Calculated properties

crystal  system  functional  remark  result
a-SiO₂ with a surface OH coverage of 4.1 per nm²  reaction O-H* + Ru(EtCp)2 → O-Ru(EtCp)* + EtCpH (Ru(EtCp)2 = bis(ethylcyclopentadienyl)ruthenium) at a full inhibitor layer of hexamethyldisilazane (bound by SiMe3(NHSiMe3) + H* → SiC3H9* + SiC3H11N; 2.8 per nm²), less one molecule per cell,, 1.45 nm² periodic slab, gas held at 10 Pa  transition-state theory on ωB97M-V//r2SCAN+rVV10  not checked against measurements; one patch of a glass that a learned potential made; the slab has a lower form; with estimated vibrations  log₁₀ of the net reaction rate per surface site (s⁻¹) at 150 °C, side reactions ignored -25.0; log₁₀ of the net reaction rate per surface site (s⁻¹) at 250 °C, side reactions ignored -20.9; log₁₀ of the net reaction rate per surface site (s⁻¹) at 350 °C, side reactions ignored -18.0
bare non-crystalline InGaZnO₄  surface Zn atom (bonded to 3 O, and to Br of the adsorbate; 1.5 Å below the adsorbate-free surface's top heavy atom; one of 2 alike) beside reacted HBr (split into Br (on Zn) and H (on O)), adsorbed at an areal density of 0.86/nm²  PBEsol ΔSCF on r2SCAN+rVV10 geometries  its lab check passed, but had no case like this; one small patch, and a learned potential made the glass; its calibration, in a metal, may not carry over; other products may be lower  Zn 2p3/2 XPS binding energy referred to the vacuum level of the surface before adsorption and calibrated to a single measured peak 1027.34 eV